DFT results

compound; symmetry; case; method; result
La2ScAlO6; P4/mmm; -; r2SCAN0; calculated direct band gap 5.472 eV
W6Mo; Fmmm, orthorhombic; uniaxially strained by -0.75% along [010]; r2SCAN+rVV10; "density of states N(E) averaged over approximately EF ± 0.2 eV 0.410 states/eV per atom; E(ε) − E(0) 1.252 meV per atom; σ_uniaxial (tensile > 0) -3.355 GPa"